1. amorphous InGaZnO4, O vacancy holding one H (charge 0; as H on metal; the missing O was bonded to 3 In and 1 Zn; nearest metals Zn at 1.8 Å, In at 1.9 Å, In at 2.3 Å, In at 2.3 Å and Ga at 3.5 Å): HSE06 hybrid DFT (remark: not checked against measurements; a learned potential made the glass; it may ionize in a larger cell) excess energy over the mean of the next higher and next lower charge states (positive means never the ground state) 0.42 eV
2. In-Ga-O in the amorphous phase (In:Ga at. ratio 1:5), O vacancy with one H 3.9 Å away (charge 0; as H on metal; the missing O was bonded to 1 In and 2 Ga; the metals nearest to the vacant site are Ga at 1.8 Å, In at 1.8 Å, Ga at 2.3 Å, In at 3.3 Å and Ga at 3.5 Å): HSE06 hybrid DFT (remark: not checked against measurements; a learned potential made the glass; a separate and much higher structure than the next lower charge's) excess energy over the mean of the next higher and next lower charge states (positive means never the ground state) 2.35 eV